Calculated properties

r2SCAN+rVV10 predicts that Zn0.67Mg0.33O in the flat-layer P6_3/mmc-type hexagonal structure (planarity imposed), cation sites 12.5% occupied by Y and 6.25% vacant for charge neutrality (no applied stress, one SQS realization with cell contents Zn23Mg16Y6O48) has an effective coordination number of Zn of 4.4, a mean bond distance of Zn to its bonded neighbours of 2.035 Å, an effective coordination number of Mg of 4.6, a mean bond distance of Mg to its bonded neighbours of 2.032 Å, an effective coordination number of Y of 4.8 and a mean bond distance of Y to its bonded neighbours of 2.179 Å.
r2SCAN+rVV10 predicts that Zn,W-codoped polar orthorhombic Hf0.5Zr0.5O2 (Pca2₁) with 3.12% Zn and 3.12% W on the cation sites (no applied stress, one SQS realization with cell contents Hf15Zr15ZnWO64) has an effective coordination number of Zn of 5.4, a mean bond distance of Zn to its bonded neighbours of 2.126 Å, an effective coordination number of Hf of 6.7, a mean bond distance of Hf to its bonded neighbours of 2.129 Å, an effective coordination number of Zr of 6.7 and a mean bond distance of Zr to its bonded neighbours of 2.141 Å.